r2SCAN+rVV10 predicts that TiMnBa₂Se₆ in P3̄m1 has a magnetic moment per atom of 0.0 μ_B/atom.

r2SCAN+SOC predicts that VTaMnO₆ in P3̄1c has a magnetic anisotropy constant K of -0.18 MJ/m³ and a MCA energy of -0.11 meV per magnetic atom.

r2SCAN+rVV10 gives IrTeSe in P3m1 a B_0 of 68 GPa.

r2SCAN predicts that Ca2MgZn7 in P-4m2 has a spectral reflectance R(λ) at 450 nm of 58 %, a spectral reflectance R(λ) at 550 nm of 75 %, a spectral reflectance R(λ) at 633 nm of 82 % and a spectral reflectance R(λ) at 650 nm of 82 %.

r2SCAN gives AgPd₂Y₅ in I4/mcm an intraband plasma frequency of 2.01 eV, a √⟨v_F²⟩ of 2.16 ×10⁵ m/s, an interconnect figure of merit ρλ of 28.9 ×10⁻¹⁶ Ω m², a lowest Drude plasma frequency of 1.91 eV, a largest intraband plasma frequency of 2.19 eV and a figure of merit ρλ along the optimal transport axis of 25.8 ×10⁻¹⁶ Ω m².

r2SCAN+rVV10 predicts that C13H11NO4 in P-1 has an electron band mass of 8.10 m_0.

r2SCAN predicts that Bi₃AgBa₄O₁₂ in Im3̄m has a nearest-neighbour bond length d(Bi–O) of 2.05 Å, a nearest-neighbour bond length d(Ag–O) of 2.24 Å and a nearest-neighbour bond length d(Ba–O) of 3.04 Å.

r2SCAN gives Ru₄FeTa₃ in Pmmm a product of resistivity and electron mean free path along the least favourable axis of 47.4 ×10⁻¹⁶ Ω m².